[PBE] HfWCN (#160), under 5 GPa pressure: lattice constant a = 3.149 angstrom, lattice constant c = 15.40 angstrom, mass per unit volume = 14.63 g cm⁻³, mean nearest-neighbour (NN) spacing = 2.194 angstrom